LC-ωPBE-D3(BJ)/SMD//B3LYP-D4 run on Ta–O bond cleavage in TaO(OH)2-OTaO(OH)2 (Ta2O5 cluster model) by HF2⁻ and NH4⁺ in aqueous solution, 3 further explicit waters, etchant at 1 mol/L, its parts already together, a path on which the metal first binds the new group (remark: this method missed its lab check; rough, as its top isn't a saddle; the metal has fewer neighbors than in many solids, so may react far more easily than its film; the metal may hold too few waters; ωB97M-V's barriers on metals are below measured ones; forms with a further bridge, which can be much lower, were left out) finished: Gibbs energy of activation at 25 °C taken as the largest increase from the reactants or any preceding minimum = 62.6 kJ mol⁻¹, log10 of the pseudo-first-order Eyring rate constant per bond in s⁻¹ at 25 °C and 1 mol/L preassociated etchant = 1.8
RPBE run on Ta at the Σ3 (111)[1-10] symmetric tilt grain boundary in fcc Rh, one solute atom per 0.75 nm² (remark: the same calculation in r2SCAN missed its lab check) finished: segregation energy at the most stable site, relative to a substitutional site in bulk Rh (negative = favorable segregation) = -0.07 eV
TASK on r2SCAN geometries run on β-Ga2O3 (C2/m) with V on 1.67% of the Ga sites (6.3×10²⁰ cm⁻³), periodic array of neutral dopants, site beside 6 O, at the undoped r2SCAN lattice, no spin-orbit coupling (remark: not checked against measurements) finished: mean energy of the majority-spin V d level in the conduction band above the valence band edge = 5.67 eV, low-energy edge of the majority-spin vanadium d level in the conduction band, referenced to the valence band top = 5.56 eV, top of the vanadium d level, majority spin, in the conduction band, above the valence band edge = 5.77 eV, occupation of the V d level in the conduction band in the majority-spin channel = 0.0 %, localization on V of the majority-spin V d level in the CB = 66 %
rev-vdW-DF2 run on MoCp(CO)2(NO) adsorbed on Mo(321) precovered with 10.8 O per nm², 1.67 nm² cell finished: minimum Mo(ads)-Mo(surf) bond distance = 2.93 Å, nearest surface Mo distance from adsorbate C = 2.05 Å, nearest surface Mo distance from adsorbate O = 2.02 Å, nearest surface Mo distance from adsorbate N = 2.08 Å, r_max(Mo–C), adsorbate-internal bonds = 2.36 Å, length of the longest C-C bond within the adsorbed species = 1.43 Å
harmonic transition-state theory on optB88-vdW//rev-vdW-DF2 run on reaction IrCl(CO)3* → Ir(CO)3* + Cl* on Si-terminated IrSi(011) (axes b < a < c) precovered with 7.6 Cl per nm², 1.57 nm² cell (remark: the same calculation in rev-vdW-DF2 missed its lab check on clean surfaces' barriers; a bond is so stretched that an adsorbate may be little more than its pieces; the layer rearranges into a higher form than its reference, and a lower one may exist; an adsorbed state may be short-lived; it may split as it lands; the barrier may be far too high, as the path may not begin at the reactant's lowest pose; may be too fast, as any rise to the separated fragments isn't counted) finished: log10 k_fwd (s⁻¹) at 200 °C = 3.0, log10 k_fwd (s⁻¹) at 300 °C = 4.7, log10 k_fwd (s⁻¹) at 400 °C = 5.8
HSE06 run on 4H-silicon carbide, complex of a Ga substitutional on Si and a Mg substitutional on Si, 4H polytype, charge 0, spin 3/2, on the hexagonal site of Si and the quasi-cubic site of Si, about Cs symmetry, nucleus: C with 3 Si at 1.86 Å and 1 Mg at 2.17 Å, 3.34 Å from the atom with the most spin finished: smallest-magnitude principal component of the carbon-13 HFC tensor = 2.79 MHz, middle principal component of the carbon-13 HFC tensor (ordered by magnitude) = 2.85 MHz, ¹³C hyperfine tensor eigenvalue with the largest absolute value = 40.6 MHz, core spin-polarisation contribution to the ¹³C Fermi contact term = -15.1 MHz
r2SCAN run on amorphous In-Ga-Zn oxide (In:Ga:Zn = 1:4:1), Ga atom (bonded to 4 O; 3.80 Å from the defect) at an O vacancy holding one H (charge +1; as H on metal; the missing O was bonded to 2 Ga and 1 Zn; nearest metals Zn at 1.6 Å, Ga at 1.7 Å, Ga at 3.1 Å, Ga at 3.1 Å and Ga at 3.3 Å) (remark: such values missed their lab check; a learned potential made the glass) finished: NQCC C_Q for Ga-71 = 23.6 MHz, electric-field-gradient (EFG) asymmetry η = 0.58
r2SCAN + T-matrix and Boltzmann transport run on cubic aluminum antimonide, Zn in an interstitial position, neutral, 1e20 defects/cm³ (remark: this method missed its lab check) finished: phonon thermal conductivity at room temperature with mean free paths limited to 20 nm by boundary scattering = 4.62 W/m·K, phonon thermal conductivity at room temperature with mean free paths limited to 100 nm by boundary scattering = 9.60 W/m·K, phonon thermal conductivity at room temperature with mean free paths limited to 1000 nm by boundary scattering = 16.8 W/m·K
r2SCAN run on a-In-Zn-O (cation ratio In:Zn = 1:1), O atom (bonded to 4 In; 2.84 Å from the defect) at an O vacancy holding one H (charge +1; as H on metal; the missing O was bonded to 2 In and 2 Zn; nearest metals Zn at 1.9 Å, In at 2.1 Å, Zn at 2.6 Å, In at 3.0 Å and In at 3.6 Å) (remark: such values missed their lab check; a learned potential made the glass) finished: electric quadrupole coupling constant C_Q of the O-17 nucleus = 1.41 MHz, electric-field-gradient (EFG) asymmetry η = 0.68
r2SCAN ΔSCF on r2SCAN+rVV10 geometries run on bixbyite In2O3 exposing an adsorbate-free (111) plane, Mo atom (in F5Mo; bonded to 5 F, and to O of the surface) of reacted MoF6 (split into F5MoO (with O from the slab, on In) and F (on In)), coverage 0.56 per nm² (remark: its lab check passed, but had no case like this; its calibration, in a metal, may not carry over; other products may be lower; less sure, as electrons probably drifted into a level that the hole pulls down; functionals disagree widely; less sure for a transition metal in a compound) finished: Mo 3d5/2 core ionization energy (relative to the vacuum level of the surface with no adsorbate, calibrated using one experimental peak) = 239.09 eV
r2SCAN ΔSCF run on amorphous Al2O3 layer between (001)-oriented TaN electrodes, O atom (bonded to 4 Al at 1.78 to 2.16 Å; 5.2 Å into the amorphous Al2O3 from the electrode's outer plane) in a stack (remark: atoms' shifts narrowly missed their lab check; one small model of the interface; the stack has a lower, rebuilt form; the shift's zero is unsure by a few tenths of an eV) finished: E_B − ⟨E_B⟩ for O 1s (average taken in amorphous Al2O3, 3–5.5 Å from the metal) = 0.57 eV
HSE06-D3(BJ)//r2SCAN+rVV10 run on clean InN(10-10) surface, reaction CBr4(g) → CBr3* + Br* (dissociative adsorption; CBr3 goes to the In atom and Br to the N atom) at two bonded surface atoms (bare In and bare N), 1.61 nm² cell (remark: not checked against measurements) finished: adsorption energy of the reactant before it reacts (negative values mean binding) = -1.35 eV, reaction energy relative to the separated reactants = -2.24 eV
r2SCAN molecular dynamics run on Si(100)-2×1 fully covered by H-Si-Si-H dimers, one impact of a neutral 25 eV Kr atom, incident along the normal, on a line that passes 1.92 Å from Si 1.2 Å below the top and 0.14 Å from Si 2.5 Å below the top, slab at 0 K (remark: the slab is thin for this impact; one trajectory, not a mean) finished: Kr projectile depth at deepest penetration (from the topmost host atom, positive downward) = 3.87 Å
r2SCAN run on amorphous 2:3:1 indium-gallium-zinc oxide, Ga atom (bonded to 4 O; 3.65 Å from the defect) at interstitial H (charge -1; as H on metal; nearest metals In at 1.9 Å, In at 2.0 Å, Ga at 3.0 Å, Ga at 3.2 Å and In at 3.4 Å) (remark: such values missed their lab check; a learned potential made the glass; the structure isn't a minimum in HSE06; usually not the lowest form at this charge) finished: NQCC C_Q for Ga-71 = 12.6 MHz, electric-field-gradient (EFG) asymmetry η = 0.22
RPBE run on H diffusion along the Σ13 (320)[001] symmetric tilt grain boundary in fcc Cu (remark: the same calculation in r2SCAN missed its lab check) finished: diffusion activation energy along [001], including any defect formation = 0.17 eV, diffusion activation energy along [2-30], including any defect formation = 0.52 eV, minimum activation energy over directions, referenced to bulk diffusion = -0.15 eV, Q_gb − Q_v + E_seg (minimum over directions, E_seg < 0 for segregation) = -0.34 eV
DD-r2SCAN run on monoclinic gallium oxide, complex of a Mg substitutional on Ga and a Sn substitutional on Ga, in its lowest form at each charge (remark: not checked against measurements) finished: E(+/0) - E_VBM = 1.26 eV, pressure derivative of the (+1/0) level position above the valence-band maximum = -8 meV/GPa, ∂(E_CBM − ε(+1/0))/∂P = 53 meV/GPa